InGaZnO4 in the R3m structure with 25% Ta occupancy of the Ga positions (dopant density 3.1×10²¹ cm⁻³), crystal with Ga and Zn in separate layers, periodic array of neutral dopants, at the undoped r2SCAN lattice, no spin-orbit coupling | TASK on r2SCAN geometries (remark: not checked against measurements; one dopant per cell can't show mixed charge states) | ratio of free-electron concentration to dopant concentration 1
single gas-phase pair of neutral Mg and Ca atoms, lowest electronic state found, head-on collision, by centre-of-mass energy | scalar-relativistic CCSD(T) (remark: not checked against measurements) | r_min(E = 30 eV) 1.261 Å | r_min(E = 100 eV) 0.914 Å | r_min(E = 300 eV) 0.629 Å | r_min(E = 1000 eV) 0.4179 Å | r_min(E = 3000 eV) 0.2556 Å
one K atom on free-standing graphene with a six-atom hole (one ring) | r2SCAN+rVV10 (remark: this method missed its lab check) | binding energy at the most stable site, relative to the free atom (positive = bound) 3.10 eV | transition-state energy relative to the isolated atom, for passage through the sheet -3.01 eV | most favorable site energy measured from bulk potassium -2.18 eV | formation energy of the pass-through transition state, referenced to bulk K -2.09 eV | energy at the most stable site relative to an adatom on the pristine sheet -1.64 eV | energy difference between the penetration transition state and an adatom on the pristine sheet, positive if the transition state is higher -1.55 eV
short-circuited TaC(111)/AlN(0001)/TaC(111) capacitor with a wurtzite film and C-terminated electrodes, 8 cation planes thick, rock-salt TaC strained to fit the film, abrupt single-domain model | HSE06 band edges on the r2SCAN+rVV10 line-up (remark: this method missed its lab check) | electron Schottky barrier height with polarization pointing away from the interface 1.75 eV | electron injection barrier at the electrode to which the polarization points 3.43 eV | hole Schottky barrier height with polarization pointing away from the interface 3.96 eV | hole barrier height for polarization directed toward the interface 2.28 eV
amorphous SiO2 with a free OH density of 1.4 nm⁻², etch step (*O)3SiF + HCl(g) → (*O)2SiClF + *OH (HCl breaking the Si-O back bond), at the Si that starts bonded to F at 1.58, O at 1.63, O at 1.63 and O at 1.65 Å, whose 1.65 Å bond breaks, 1.45 nm² cell | transition-state theory on rev-vdW-DF2//r2SCAN+rVV10 (remark: r2SCAN+rVV10 missed its lab check on barriers; one patch of a glass that a learned potential made; one site of one small amorphous model; other bonds change too; the surface is metastable, as it has a lower form) | base-10 logarithm of the reaction rate in s⁻¹ per unoccupied site, starting from the gaseous reactant at 1 Torr and 25 °C -13.7 | base-10 logarithm of the reaction rate in s⁻¹ per unoccupied site, starting from the gaseous reactant at 1 Torr and 250 °C -6.9 | base-10 logarithm of the reaction rate in s⁻¹ per unoccupied site, starting from the gaseous reactant at 1 Torr and 600 °C -3.2 | decadic logarithm of the barrier-crossing rate constant in s⁻¹ from the adsorbed state at 25 °C -10.7 | decadic logarithm of the barrier-crossing rate constant in s⁻¹ from the adsorbed state at 250 °C -0.9 | decadic logarithm of the barrier-crossing rate constant in s⁻¹ from the adsorbed state at 600 °C 4.3
TiN(100) (clean surface), reaction [C2H3O2]* + MoCp2H2 → H* + [C2H3O2]MoH(C5H5)2* (MoCp2H2 = bis(cyclopentadienyl)dihydridomolybdenum) at a full inhibitor layer of acetic acid (bound by AcOH → C2H3O2* + ½ H2; 5.6 per nm²), 1.78 nm² cell | r2SCAN+rVV10 (remark: not checked against measurements; a higher saddle may lie on the way; an unconfirmed saddle) | apparent activation energy relative to the separated reactants 2.71 eV | activation energy from the adsorbed state 3.26 eV
SiHF on Si-terminated TaSi2(10-12) | RPBE//rev-vdW-DF2 (remark: the same calculation in rev-vdW-DF2 missed its lab check; the surface itself rearranges) | formation energy taking HF(g), SiH4(g) and H2(g) as reference states -1.32 eV
gas-phase dissociative ionization e⁻ + InH2(NHtBu) → InH2 + NHtBu⁺ (rearranged) + 2 e⁻ | ωB97M-V//ωB97X-D3(BJ) (remark: not checked against measurements) | Eth (thermochemical, 0 K) 7.95 eV
the gas-phase reaction VCp2 + HF → VCpF + CpH | transition-state theory on PBE0-D3(BJ) (remark: not checked against measurements; the saddle lies below the separated products; the barrier from the reactants' complex may be much higher) | log10 of the effective first-order rate constant in s⁻¹ for 100 Pa of coreactant at 200 °C -2.3 | log10 of the effective first-order rate constant in s⁻¹ for 100 Pa of coreactant at 300 °C -1.1 | log10 of the effective first-order rate constant in s⁻¹ for 100 Pa of coreactant at 400 °C -0.3
Si–O bond cleavage in Si(OH)2F-OSi(OH)3 (a cluster model of SiO2) by aqueous F⁻ in the presence of NH4⁺, 3 further explicit waters, etchant at 1 mol/L, its parts already together, associative path | PBE0-D3(BJ)/SMD//B3LYP-D4 (remark: this method missed its lab check; the change with temperature is unreliable) | decadic logarithm of the Eyring–Polanyi rate per bond in s⁻¹ at 80 °C with the pre-formed etchant complex at 1 mol dm⁻³ 3.9
AlH2Cl* → AlHCl* + H* on Al/Co-terminated CoAl(110) | r2SCAN+rVV10//rev-vdW-DF2 (remark: the same calculation in rev-vdW-DF2 missed its lab check; the slab's lower magnetic state isn't used) | activation energy from the adsorbed reactant 0.01 eV | apparent activation energy relative to the gas-phase reactant -4.06 eV
gaseous AlCl2(NH3), name: amminedichloroaluminium | PBE0-D3(BJ)//ωB97X-D3(BJ) (remark: not checked against measurements) | VIE 7.43 eV | adiabatic ionization energy 6.21 eV | vertical electron affinity (VEA) 0.75 eV | adiabatic electron affinity (AEA) with the anion as a loose complex of fragments 1.28 eV | VDE of the anionic complex of weakly interacting fragments 2.99 eV
first activated complex in the rupture of the Si-N bond of the SiBN model cluster Si(NH2)3-NHBH2 by the combined action of HF and H3O⁺ in aqueous medium, 3 further explicit waters, etchant at 1 mol/L, its parts already together, associative path; at this point: Si-O forms | B3LYP-D4/C-PCM | length of the Si–N bond to the leaving group 1.703 Å | imaginary frequency magnitude 58 cm-1 | forming Si–O bond distance 2.845 Å | angle between the incoming and leaving groups at the reaction center 79 deg
Σ5 (790)/(11 -3 0)[001] asymmetric tilt grain boundary in bcc W | RPBE (remark: the same calculation in r2SCAN missed its lab check) | σGB (grain boundary energy) 2.579 J m⁻²
the gas-phase dissociative electron attachment e⁻ + GaF(OH) → Ga(OH) + F⁻ | B2GP-PLYP-D3(BJ)//ωB97X-D3(BJ) (remark: not checked against measurements) | Eth (thermochemical, 0 K) -0.15 eV
sphalerite-structure GaN:(Zn,Nb) with 16.7 at.% Zn and 8.33 at.% Nb relative to all cations, stress-free, one quasi-random Ga36Zn8Nb4N48 cell | DFT (PBEsol) (remark: the same calculation in HSE06 missed its lab check) | calculated band gap Eg (counting any defect levels) 0.6 eV